c-Si, cobalt in an interstitial position, charge 0, spin 1/2, about D3d symmetry, nucleus: Si with 4 Si at 2.33 to 2.36 Å, 4.49 Å from the atom with the most spin, mean of 6 alike by HSE06 (remark: not HSE06's ground state; the isotropic part lacks core polarization) → ²⁹Si a$_{iso}$ -2.22 MHz, ²⁹Si anisotropic hyperfine parameter b (with A∥ = a + 2b) -0.44 MHz
4H-SiC (P63mc), vanadium (V, which isn't a vacancy) on Si's site next to interstitial H, 4H polytype, charge +1, spin 1/2, on the quasi-cubic site of Si, about C1 symmetry, nucleus: Si with 4 C at 1.85 to 1.95 Å and 1 V at 2.62 Å, 2.62 Å from the atom with the most spin by r2SCAN on HSE06 geometries (remark: the isotropic part lacks core polarization) → ²⁹Si a$_{iso}$ -32.2 MHz, ²⁹Si anisotropic hyperfine parameter b (with A∥ = a + 2b) -1.37 MHz
beta-Si$_{3}$N$_{4}$, rhodium in an interstitial position, charge +2, spin 1/2, about Ci symmetry, nucleus: Si with 4 N at 1.72 to 1.80 Å, 3.45 Å from the atom with the most spin, mean of 2 alike by DD-PBE0 on HSE06 geometries (remark: the isotropic part lacks core polarization) → ²⁹Si a$_{iso}$ 1.20 MHz, ²⁹Si anisotropic hyperfine parameter b (with A∥ = a + 2b) -0.30 MHz
quartz (SiO$_{2}$) (P3$_{2}$21, #154), hafnium on the silicon site next to tin on the silicon site, charge +1, spin 1/2, about C1 symmetry, nucleus: Si with 4 O at 1.59 to 1.63 Å, 3.71 Å from the atom with the most spin, mean of 2 alike by r2SCAN on HSE06 geometries (remark: the isotropic part lacks core polarization) → ²⁹Si a$_{iso}$ 2.55 MHz, ²⁹Si anisotropic hyperfine parameter b (with A∥ = a + 2b) -0.39 MHz
hafnon (HfSiO$_{4}$), lanthanum on the hafnium site next to a vacant oxygen site, charge +2, spin 1/2, about C1 symmetry, nucleus: Si with 4 O at 1.61 to 1.65 Å, 2.88 Å from the atom with the most spin by PBEsol on HSE06 geometries (remark: the defect's images may have set the spin's place; the isotropic part lacks core polarization) → ²⁹Si a$_{iso}$ 10.2 MHz, ²⁹Si anisotropic hyperfine parameter b (with A∥ = a + 2b) -0.45 MHz
zinc blende Si$_{0.5}$Ge$_{0.5}$, tin on the germanium site next to a vacant silicon site, an ordered alloy, charge 0, spin 1, about C3v symmetry, nucleus: Si with 4 Ge at 2.40 Å, 5.99 Å from the atom with the most spin, mean of 6 alike by r2SCAN on HSE06 geometries (remark: the ground state is unsure; probably depends on the cell's size; the isotropic part lacks core polarization) → ²⁹Si a$_{iso}$ -2.20 MHz, ²⁹Si anisotropic hyperfine parameter b (with A∥ = a + 2b) -0.87 MHz